## hexagonal BaPtAg [P-6m2, #187]
DFT-r2SCAN results
bulk modulus: 57 GPa

## Y2AsP [R-3m]
DFT-r2SCAN results
bulk modulus: 86 GPa

## rock-salt KBr [Fm-3m]
r2SCAN+rVV10 results
bulk modulus: 18 GPa
measured: bulk modulus = 15 GPa (adiabatic)

## cubic La12SnSi6 [Im-3, #204]
DFT-r2SCAN results
bulk modulus: 42 GPa